| compound | symmetry | case | theory | ΔE vs. the undeformed cell [meV per atom] | shearing stress [GPa] |
|---|---|---|---|---|---|
| Zr2Te3SeCl4 | Cm | +4.5% shear strain between [100] and [010] | PET-MAD-S 1.6 (machine-learned potential) | 4.881 | 1.113 |